DFT results

formula & system & method & remark & bond length Si-H [Å] & bond length Si-O [Å] & bond length Si-O (to the surface) [Å] & height above the adsorbate-free surface's top heavy atom [Å] \\
\hline
low-cristobalite SiO$_{2}$ (101) facet terminated by single silanols at 4.9/nm² & Si atom (in C4H11O2Si; bonded to H and 2 O, and to O of the surface) of the adsorbed product of the step O-Si(OEt)3* → O-SiH(OEt)2* + MeCH=O (earlier: Si(OEt)4 binds at O-H and loses OEt as EtOH), coverage 0.61 per nm² & r²SCAN+rVV10 & the product may have lower forms & 1.47 & 1.63 & 1.61 & 1.2 \\